First-principles data

| Compound | Case | Theory | Remark | Result |
|---|---|---|---|---|
| a-Ga-Zn-O (cation ratio Ga:Zn = 1:5) | O atom (neighbours Zn at 1.93 Å (which has 4 O), Zn at 1.98 Å (4 O), Zn at 1.99 Å (3 O), Zn at 2.23 Å (4 O); 3.94 Å from the defect) at an O vacancy (charge +2; the missing O was bonded to 4 Zn; nearest metals Zn at 2.0 Å, Zn at 2.2 Å, Zn at 2.6 Å, Zn at 2.9 Å and Zn at 3.3 Å) | LAK ΔSCF on r2SCAN geometries | not checked against measurements; a learned potential made the glass; without the cell's charged background, about 0.2 eV higher per unit of positive charge | oxygen 1s core-level binding energy minus its mean value in the film without defects 0.38 eV |
| amorphous SiO$_2$ surface with OH at an areal density of 4.1 nm⁻² | O atom (in CH5OSi; bonded to H and Si; accepting an H bond from O) of the adsorbed product of the step O-SiHMe(OEt)* + H2O → O-SiHMe(OH)* + EtOH (earlier: SiHMe(OEt)2 binds at O-H and loses OEt as EtOH), adsorption density 0.69 nm⁻² | HSE06 ΔSCF on r2SCAN+rVV10 geometries | not checked against measurements; one small patch, and a learned potential made the glass; the surface is metastable, as it has a lower form; the product may have lower forms | ΔE$_B$(O 1s) relative to O bound to 2 H in H$_2$O(g) -1.20 eV |